- AlPd (P2<sub>1</sub>3): RPBE (remark: not checked against measurements) λ<sub>e</sub>-ph 0.217, transport e-ph coupling strength λ<sub>tr</sub> 0.220, logarithmic average phonon frequency ω<sub>log</sub> 19.6 meV
- bixbyite indium oxide (Ia-3), complex of a missing indium atom and tin at the indium position, charge -1, spin 1/2, on the In site with 6 O at a mean 2.18 Å and the In site with 6 O at a mean 2.19 Å, about C1 symmetry, nucleus: In with 6 O at 2.12 to 2.23 Å, 4.7 Å from the atom with the most spin: DD-PBE0 on HSE06 geometries (remark: this charge is never the stable one) Voronoi spin population of the atom 0.000 electrons
- the reaction Al(CH3)3* → Al(CH3)2* + CH3* on Al/Ni-terminated NiAl(110) precovered with 3.7 (Cp) per nm², 1.64 nm² cell: RPBE//rev-vdW-DF2 (remark: the barrier may be too high, as the path starts above the reactants' lowest state; the saddle has no imaginary mode on a rigid slab; the saddle is mainly another motion than the bond's breaking) saddle-point energy with respect to the gaseous reactant 1.96 eV
- Au (gold) (Fm-3m), oxygen interstitial migration, at the highest saddle for diffusion in three dimensions, O next to 6 Au: r2SCAN (remark: rough, from a coarse k-mesh) trace of the relaxation volume tensor 13.6 Å^3
- acid ionization [GeF(OH)<sub>3</sub>(H<sub>2</sub>O)](aq) ⇌ H⁺(aq) + [GeF(OH)<sub>4</sub>]⁻(aq): r2SCAN-D4/SMD//B3LYP-D4 with 12 explicit outer waters (remark: the same calculation in ωB97M-V/SMD missed its lab check; the method's mean absolute error on like measurements is 2.6 log units) acidity constant pK_a at 25 °C 4.9
- the Ca adatom on Si-terminated R-3m CaSi2(0001), ideal cut, lowest-energy termination: RPBE (remark: not checked against measurements; this ideal face wouldn't be stable in equilibrium) E<sub>f</sub>^eff at 300 °C (relative to stoichiometric bulk) 0.06 eV
- beta-gallium oxide, germanium at the gallium position, charge +1, on the Ga site with 4 O at 1.84 to 1.87 Å, atom: O with 1 Ge at 1.77 Å and 2 Ga at 1.88 to 2.02 Å, 1.8 Å from the defect: PBEsol ΔSCF on r2SCAN geometries (remark: such values missed their lab check) O 1s BE shift referenced to the same crystallographic site in the pristine host 1.01 eV, O 1s core-level shift with respect to the site-averaged pristine bulk value 1.12 eV
- a free-standing (101) film of 5 cation layers cut from tetragonal (P42/nmc) Hf0.5Zr0.5O2, indexed on a 3.6 × 3.6 × 5.2 Å cell, Hf and Zr in alternate planes, with 1 × (O replaced by 2 Cl) on each face per 45 Å² cell: r2SCAN+rVV10 (remark: not checked against measurements) mean nearest-neighbor cation–anion distance in cation layer 1 from the surface (two-face average) 2.171 Å, mean nearest-neighbor cation–anion distance in cation layer 2 from the surface (two-face average) 2.152 Å, mean nearest-neighbor cation–anion distance in cation layer 3 from the surface (two-face average) 2.156 Å